Computed values

1. zirconium titanium nitride ZrTi₇N₈ [Fm3̄m, No. 225]: isotropic Eliashberg theory in r²SCAN superconducting temperature by isotropic Eliashberg theory 13.3 K
2. yttrium rhodium silicide Y₂RhSi [Amm2, No. 38]: isotropic Eliashberg theory in PBEsol superconducting temperature by isotropic Eliashberg theory 0.9 K
3. Pt7In [Fm-3m]: isotropic Eliashberg theory in r²SCAN superconducting temperature by isotropic Eliashberg theory 0.5 K
4. scandium tantalum carbide ScTaC [Pmmn, No. 59]: isotropic Eliashberg theory in r²SCAN superconducting temperature by isotropic Eliashberg theory 0.0 K
5. HoPt3 [Pm-3m]: isotropic Eliashberg theory in r²SCAN superconducting temperature by isotropic Eliashberg theory 0.0 K
6. Cu₄SSe₅ [Pmmn, No. 59]: isotropic Eliashberg theory in r²SCAN superconducting temperature by isotropic Eliashberg theory 2.9 K
7. In₂Ni₃S₂ shandite: isotropic Eliashberg theory in PBEsol superconducting temperature by isotropic Eliashberg theory 0.0 K
8. intermetallic Mg₆Pd [Cmcm, No. 63]: isotropic Eliashberg theory in r²SCAN superconducting temperature by isotropic Eliashberg theory 0.0 K
9. Er2CuGa [P4/mmm]: isotropic Eliashberg theory in r²SCAN superconducting temperature by isotropic Eliashberg theory 0.6 K
10. niobium beryllium carbide Nb₄BeC₂ [Cmcm, No. 63]: isotropic Eliashberg theory in r²SCAN superconducting temperature by isotropic Eliashberg theory 0.2 K
11. Ti3N2 [R-3c]: isotropic Eliashberg theory in r²SCAN superconducting temperature by isotropic Eliashberg theory 0.3 K
12. Sc2N [R-3m]: isotropic Eliashberg theory in r²SCAN superconducting temperature by isotropic Eliashberg theory 0.4 K
13. TiTcB2 [Pnma]: isotropic Eliashberg theory in r²SCAN superconducting temperature by isotropic Eliashberg theory 1.8 K
14. palladium telluride Pd₂Te [Cmc2₁, No. 36], spin-orbit: if heavy: Eliashberg theory (on r²SCAN's linear response, with PBEsol's spin-orbit correction) superconducting temperature by isotropic Eliashberg theory 2.8 K, superconducting temperature by anisotropic Eliashberg theory in r2SCAN, with any correction for spin-orbit coupling 2.9 K, electron-phonon coupling λ 0.84, logarithmic mean energy of the phonons that couple in r2SCAN, with any correction for spin-orbit coupling 6.2 meV, Sommerfeld coefficient γ in r2SCAN, with any correction for spin-orbit coupling 6.28 mJ/(mol K²), London penetration depth without defects in r2SCAN, with any correction for spin-orbit coupling 82 nm
15. calcium zirconium nitride Ca₂ZrN₂ [P3̄m1, No. 164]: isotropic Eliashberg theory in r²SCAN superconducting temperature by isotropic Eliashberg theory 0.0 K
16. NiAs-type AsTi [P6₃/mmc, No. 194]: isotropic Eliashberg theory in r²SCAN superconducting temperature by isotropic Eliashberg theory 0.0 K